Computed values

GGA-PBEsol run on Zr2V3Ru (P63/mmc), (10-10) surface, 4.5 Å film finished: vacuum work function = 3.56 eV
GGA-PBEsol run on Na₂ZrTeO₆ (R-3), vanadium replacing Zr, 1 in every 4 substituted finished: net spin magnetic moment per cell = 0.999 μB, highest spin moment of any atom = 0.913 μB
r2SCAN meta-GGA run on TiNbWRu (Pmmm) finished: density of states N(E) averaged over approximately EF ± 0.4 eV = 0.602 states/eV per atom
vdW-DF3-opt2 run on ScSeS(110) surface (C2/m), 14.5 Å thick layer finished: electron affinity (EA) = 3.85 eV
r2SCAN+SOC run on SrRh₂(10-10) surface (P6₃/mmc), 14.0 Å thick layer (remark: doubtful: it includes the strain energy of another functional's geometry) finished: specific surface energy = 1.14 J m⁻²
MS1 run on HgPbO3 (R-3), (11-20) surface, 11.6 Å film finished: calculated direct band gap = 0.248 eV
DFT-LDA run on La4GeTe3 (Cmmm), S substituting for Te (site 2 of 2), 1 in 12 (remark: doubtful: it includes the strain energy of another functional's geometry) finished: energy of substitution = -1.22 eV
GGA-PBEsol run on In₂Ga₂STe₃ (R3m), Te(In)⁰ (next to 3 S and 3 Te), 32-atom simulation cell, with respect to the elemental phases (remark: doubtful) finished: energy of formation = 0.90 eV
r2SCAN meta-GGA run on Tl₄ZrTe₄ (C2/m), Sb(Te) (next to 4 Tl and 2 Zr), 1 in every 12 substituted (remark: doubtful) finished: energy of substitution = 1.49 eV
r2SCAN+D4 run on HgTeSe₂ (C2/m), Te(Hg)⁰, 36-atom simulation cell, with respect to the elemental phases (remark: doubtful: it includes the strain energy of another functional's geometry) finished: energy of formation = 1.12 eV
GGA-PBEsol run on Mg₂GeSi₂O₈ (C2/m) finished: average volume per atom = 10.5 Å³ per atom
PET-OMat-S+D3(BJ) (machine-learned potential) run on RbCaCl3 (R3c), (11-20) surface, 3.8 Å film finished: specific surface energy = 0.36 J m⁻²